crystal & space group & case & theory & result \\
\hline
AlB2-type ZrB2 & - & under 5 GPa pressure & PBEsol+SOC & density of states within about 0.2 eV of the Fermi level 0.097 states/eV per atom \\
Pt2Y & Fd-3m & - & DFT-PBE & density of states within about 0.2 eV of the Fermi level 0.556 states/eV per atom \\
AlBN2 & P-4m2 & biaxially strained by +1% in the (110) plane & PW91 & computed band gap 3.1 eV \\
Ruddlesden-Popper TiSr2O4 & I4/mmm & under 8 GPa pressure & GW (G0W0@PBEsol) & computed smallest direct gap 4.115 eV \\